formula, symmetry, theory, result
YGa2Ge2, P-3m1, MACE-MPA-0 (machine-learned potential), GH 21.97 GPa; E_VRH 58.68 GPa; single-crystal elastic constant C11 81.09 GPa; single-crystal elastic constant C12 51.95 GPa; single-crystal elastic constant C13 42.04 GPa; single-crystal elastic constant C33 100.0 GPa
ZrPtGe, F-43m, PET-OMat-S (machine-learned potential), GH 57.12 GPa; E_VRH 151.1 GPa; single-crystal elastic constant C11 198.3 GPa; single-crystal elastic constant C12 113.3 GPa; single-crystal elastic constant C44 69.67 GPa; Voigt-Reuss-Hill Poisson ratio ν_VRH 0.322
Pb3HgTe4, P4/mmm, GFN1-xTB (tight binding), GH 43.83 GPa; E_VRH 112.7 GPa; single-crystal elastic constant C11 149.7 GPa; single-crystal elastic constant C12 119.0 GPa; single-crystal elastic constant C13 -1.56 GPa; single-crystal elastic constant C33 258.4 GPa
PbGe2Si5, I-42m, GFN1-xTB (tight binding), GH 33.18 GPa; E_VRH 85.78 GPa; single-crystal elastic constant C11 102.9 GPa; single-crystal elastic constant C12 50.83 GPa; single-crystal elastic constant C13 53.29 GPa; single-crystal elastic constant C33 100.0 GPa